Simulation summary

With r2SCAN, we obtain for Al2AsIn8P6Sb3 [Pm] (remark: doubtful: it includes the strain energy of another functional's geometry) a ΔH_mix relative to In4AlP3As2 (R3m) and In4AlP3Sb2 (R3m) of 0.192 meV/atom.